film of tetragonal SrNb4O6(001) on trigonal Nd2O2S(0001) / r2SCAN+rVV10 (remark: this method failed a lab check: work of separation) / work of separation 0.999 J/m²